Calculated properties

RhTaP in P-62m was studied in r2SCAN, where its mean Bader basin volume (Ta) equals 13.1 Å³, its mean Bader basin volume (Rh) equals 15.2 Å³ and its mean Bader basin volume (P) equals 14.3 Å³.

GdTe2 in P4/nmm was studied in r2SCAN+rVV10, where its mean Bader basin volume (Gd) equals 18.5 Å³ and its mean Bader basin volume (Te) equals 34.7 Å³.

GaNi4Mn3 in I4/mmm was studied in r2SCAN, where its mean Bader basin volume (Mn) equals 10.9 Å³, its mean Bader basin volume (Ni) equals 13.1 Å³ and its mean Bader basin volume (Ga) equals 12.5 Å³.

Within r2SCAN, InAg3Mg2La3 in Amm2 is found to have a mean Bader basin volume (La) of 25.8 Å³, a mean Bader basin volume (Mg) of 10.7 Å³, a mean Bader basin volume (Ag) of 35.1 Å³ and a mean Bader basin volume (In) of 30.4 Å³.